| formula | system | method | remark | ΔE_rxn per molecule (vs uncoated surface + gas, negative if favourable) [eV] |
|---|---|---|---|---|
| pristine Cu(100) | ordered monolayer of the carboxylic acid C12H24O2 (R-COOH → RCOO* + ½ H2, R = undecyl), 5.26 molecules per nm², 2 per cell | optB88-vdW on rev-vdW-DF2 geometries | not checked against measurements | -2.29 |